DFT results

We ran DFT (r2SCAN) on a Br_{Cl}⁰ center in tetragonal AgCsBr₂Cl (I4/mmm) (30-atom cell) and found that its mean outward shift of the defect site's first shell of neighbours is 0.069 Å and its largest shift of a host atom is 0.079 Å.
When a Sc_{Zn}⁰ center in hexagonal Zn₆HfSc₂ (P6/mmm) (27-atom cell) is calculated with DFT (r2SCAN), the mean outward shift of the defect site's first shell of neighbours is 0.090 Å and the largest shift of a host atom is 0.219 Å.
When a V_{Se}⁰ center (site 3 of 4) in monoclinic Ti₅RbSe₈ (C2/m) (28-atom cell) is calculated with DFT (r2SCAN), the mean outward shift of the defect site's first shell of neighbours is 0.387 Å and the largest shift of a host atom is 0.451 Å.
When a V_{Al}⁰ center in cubic Al₂Ti₆N (Fm3̄m) (36-atom cell) is calculated with DFT (r2SCAN), the mean outward shift of the defect site's first shell of neighbours is 0.063 Å and the largest shift of a host atom is 0.064 Å.
When a V_{Al}⁰ center in orthorhombic AlCoTi (Cmcm) (36-atom cell) is calculated with DFT (r2SCAN), the mean outward shift of the defect site's first shell of neighbours is -0.021 Å and the largest shift of a host atom is 0.160 Å.
We ran DFT (r2SCAN) on a C_{S}⁰ center in trigonal Y₄CNS₂ (P3̄m1) (32-atom cell) and found that its mean outward shift of the defect site's first shell of neighbours is -0.180 Å and its largest shift of a host atom is 0.225 Å.
When a V_{S}⁰ center in monoclinic Mn₂SCl₂ (C2/m) (30-atom cell) is calculated with r²SCAN+rVV10, the mean outward shift of the defect site's first shell of neighbours is -0.132 Å and the largest shift of a host atom is 0.182 Å.
When a neutral Ti vacancy (14-fold site) in Ti5Si3 (I4/mcm) (32-atom cell) is calculated with DFT (r2SCAN), the mean outward shift of the defect site's first shell of neighbours is 0.001 Å and the largest shift of a host atom is 0.142 Å.
We ran DFT (r2SCAN) on an As_{Pd}⁰ center (site 1 of 3) in tetragonal ZnPd₄Ba₂As₃ (P4̄m2) (30-atom cell) and found that its mean outward shift of the defect site's first shell of neighbours is 0.165 Å and its largest shift of a host atom is 0.172 Å.
We ran DFT (PBEsol) on a V_{Sc}⁰ center in tetragonal ScCaSb (I4/mmm) (30-atom cell) and found that its mean outward shift of the defect site's first shell of neighbours is -0.059 Å and its largest shift of a host atom is 0.245 Å.
When an Ir_{Si}⁰ center (next to 3 Ir) in monoclinic Ir₂Ca₃Si₄ (C2/m) (27-atom cell) is calculated with DFT (r2SCAN), the mean outward shift of the defect site's first shell of neighbours is -0.038 Å and the largest shift of a host atom is 0.225 Å.
We ran DFT (r2SCAN) on a V_{Se}⁰ center (next to 1 Mg, 3 Na and 2 Zr) in monoclinic ZrMgNa₂Se₄ (P2/m) (32-atom cell) and found that its mean outward shift of the defect site's first shell of neighbours is 0.237 Å and its largest shift of a host atom is 0.450 Å.
We ran DFT (r2SCAN) on a neutral Ir vacancy (site 2 of 4) in Y3ZrIr8 (Cm) (36-atom cell) and found that its mean outward shift of the defect site's first shell of neighbours is -0.021 Å and its largest shift of a host atom is 0.149 Å.
We ran DFT (r2SCAN) on a neutral Ni vacancy in ZrNiCuAl (P-3m1) (32-atom cell) and found that its mean outward shift of the defect site's first shell of neighbours is -0.007 Å and its largest shift of a host atom is 0.194 Å.
We ran DFT (PBEsol) on a V_{Ga}⁰ center (site 6 of 6) in rhombohedral Ga₃InSb₄ (R3m) (48-atom cell) and found that its mean outward shift of the defect site's first shell of neighbours is -0.477 Å and its largest shift of a host atom is 1.821 Å.
When a V_{Cd}⁰ center (site 5 of 5) in trigonal HgCd₅SeTe₅ (P3m1) (36-atom cell) is calculated with DFT (r2SCAN), the mean outward shift of the defect site's first shell of neighbours is -0.207 Å and the largest shift of a host atom is 0.225 Å.